Calculated properties

pristine Ru(0001), surface Ru atom (bonded to H and 9 Ru; level with the adsorbate-free surface's top heavy atom; one of 3 alike) beside reacted HCl (split into Cl (on Ru) and H (on Ru)), at a coverage of 0.99/nm²
functional: r2SCAN on r2SCAN+rVV10 geometries
remark: other products may be lower
Bader charge of Ru (ground state): 0.03 e
Bader charge of Ru (with the core hole, counting its charge): -0.26 e